Calculated properties

compound, space group, case, theory, theoretical Kane energy E_P of the lowest direct interband transition [eV]
K3PdP2I, No. 11, "gap: HSE06, wavelength: 589, thickness: 500", r2SCAN+rVV10, 0.00
PdGeF8, No. 5, "gap: HSE06, wavelength: 589, thickness: 500", r²SCAN, 0.01
K2FeAuF6, Fm-3m, "gap: HSE06, wavelength: 589, thickness: 500", r2SCAN+U, 0.00
ZnMn4O5, No. 82, "gap: HSE06, wavelength: 589, thickness: 500", r2SCAN+U, 0.41
GeSeS, No. 25, "gap: HSE06, wavelength: 589, thickness: 500", r2SCAN+rVV10, 0.00
CsMgIrF6, No. 74, "gap: HSE06, wavelength: 589, thickness: 500", r²SCAN, 0.00
YTeI, C2/m, "gap: HSE06, wavelength: 589, thickness: 500", r2SCAN+D4, 0.04
Ba2ThSe6, No. 141, "gap: HSE06, wavelength: 589, thickness: 500", r2SCAN+rVV10, 0.00